DFT results

CrSeBr (P3m1), sheet, 3 layers by rMS-RPBEl (remark: doubtful) => CBM depth below vacuum 3.88 eV
Mg$_2$HfSnO$_6$ (R3, #146), Lu incorporated on the Hf sublattice (Lu$_{\mathrm{Hf}}$), sublattice concentration 1/4 by r²SCAN-L => net spin magnetisation per cell 1 Bohr magnetons, maximum atom-resolved spin moment 0.088 Bohr magnetons
VSe$_2$ (R3m, #160) by r²SCAN-L (remark: doubtful: it includes the strain energy of another functional's geometry) => formation energy per atom -0.80 eV/atom
ZrSnSe$_4$ (C2/m, #12) by rev-vdW-DF2 => near-Fermi-level density of states (DOS, window half-width ≈ 0.2 eV) 0.302 states/eV per atom
Rb4KI5 (I4/mmm), (100) surface, 10.2 Å film by HSE06 hybrid DFT => E$_{vac}$ − E$_{VBM}$ 5.96 eV
Sr$_2$MgAg (Fm$\bar{3}$m, #225) by TM => near-Fermi-level density of states (DOS, window half-width ≈ 0.4 eV) 0.838 states/eV per atom
TaFe (Pm$\bar{3}$m, #221) by GGA-PBEsol => near-Fermi-level density of states (DOS, window half-width ≈ 0.2 eV) 0.773 states/eV per atom, ⟨v$_F$⟩ 4.551 10⁵ m/s, spin polarization P close to the Fermi level 67.10 %, maximum atom-resolved spin moment 1.066 Bohr magnetons, magnetocrystalline anisotropy K per atom (K > 0 for an easy axis) 0.000 meV per atom, magnetocrystalline anisotropy energy per unit volume (positive values favor an easy axis) 0.000 MJ/m³
NpIr$_2$Si$_2$ (P4/nmm, #129) by HSE06 hybrid DFT (remark: not the ground state) => magnetic moment 0.78 Bohr magnetons per atom
Pb$_2$CdSnTe$_4$ (P2/m, #10) by SG4 => arithmetic mean of the Voigt and Reuss shear moduli 21.58 GPa, Young's modulus (Voigt–Reuss–Hill average) 56.41 GPa, Poisson's ratio (Hill) 0.307
Mn$_3$Ni(100) surface (I4/mmm, #139), 8.7 Å thin film by MEAM (force field) => surface formation energy 1.72 J/m2
VPt$_3$, slab cut parallel to the (001) plane, t$_{film}$ ≈ 9 Å, surface ∥ parent {0001}_hex, Pd replacing the outermost Pt by GGA-PBEsol => magnetic moment 0.11 Bohr magnetons per atom
NaLa$_2$TaO$_6$ (R3, #146), neutral La vacancy (V$_{\mathrm{La}}$) (site 2 of 2), cell size N$_{atoms}$ = 30 by vdW-DF-cx => calculated widest band gap in the vicinity of the Fermi level 3.865 eV, calculated E$_{LUMO}$ − E$_{HOMO}$ 0.000 eV
RbGaPH (P3m1, #156) by GGA-PBEsol => θ$_D$ from elastic constants 313.8 K
CuRhF$_6$ (R$\bar{3}$, #148), Bi incorporated on the Rh sublattice (Bi$_{\mathrm{Rh}}$), sublattice concentration 1/4 by TASK => net spin magnetisation per cell 8 Bohr magnetons, maximum atom-resolved spin moment 0.932 Bohr magnetons
YTeBr (Pmmn, #59), atomically thin sheet, 2 ML by HSE03 => CBM depth below vacuum 3.94 eV
NbW$_3$S$_6$Se$_2$ (Imm2, #44), Mo incorporated on the W sublattice (Mo$_{\mathrm{W}}$) (next to 6 S), sublattice concentration 1/6 by DFT-LDA => near-Fermi-level density of states (DOS, window half-width ≈ 0.4 eV) 0.285 states/eV per atom